DFT results

formula & symmetry & theory & remark & result \\
\hline
CrMn2Fe & Fm-3m & PBEsol+DMFT & - & largest local d moment surviving at long times in the paramagnet 2.093 Bohr magnetons; largest instantaneous d-shell magnetic moment 2.825 Bohr magnetons \\
ordered Cu2Mg0.5Hg0.5SnSe2Te2 & Amm2 & vdW-DF2 & doubtful: it includes the strain energy of another functional's geometry & formation energy from the elements -0.25 eV atom⁻¹ \\